DFT results

PET-OMat-S (machine-learned potential) predicts that the tetragonal PdCo2Si2(100) surface (No. 127) (9.9 Å thin film) has a surface energy γ of 2.0 J m⁻².